First-principles data

| Compound | Symmetry | System | Theory | Calculated band gap [eV] | expt. |
|---|---|---|---|---|---|
| FeRuSi4 | No. 123 | 1 + 1 superlattice | HSE06 hybrid DFT | 0.00 | - |
| rutile stannic oxide | - | - | PBE0-1/3 | 4.42 | band gap 3.6 eV (n-type) |